pristine W(110) compared to a-HfO2 with a surface OH density of 6.7 per nm², initial uptake of tetrakis(dimethylamido)hafnium after the inhibitor iodoethane (100 Pa; a layer with a one-molecule gap in each cell wherever it stays), partial pressure of the precursor: 10 Pa; transition-state theory on optB88-vdW//r2SCAN+rVV10 (no better than guessing on published processes) (remark: r2SCAN+rVV10 missed its lab check on sticking probabilities; first steps on ideal surfaces, not a film's selectivity; one patch of a glass that a learned potential made; this approach missed its lab check on selectivity; uptake on HfO2 may be too low; uptake on W(110) may be too high); orders of magnitude by which uptake on W(110) is faster than on HfO2 at 150 °C -8.6; orders of magnitude by which uptake on W(110) is faster than on HfO2 at 250 °C -9.0